First-principles data

r2SCAN predicts that ordered Al0.5Ga0.5N (#156) (-1% isotropic strain within the (11-20) plane) has a strain component in the direction normal to (11-20) of 0.645 %.
PBE gives Mg17La2 (#194) (-2% isotropic strain within the (11-20) plane) a strain component in the direction normal to (11-20) of 1.100 %.
PBEsol predicts that TiNbW2Co8 (#156) (+1.5% isotropic strain within the (11-20) plane) has a strain component in the direction normal to (11-20) of -1.080 %.
rev-vdW-DF2 predicts that Sn4C3Ge (#156) (-1.2% isotropic strain within the (11-20) plane) has a strain component in the direction normal to (11-20) of 1.063 %.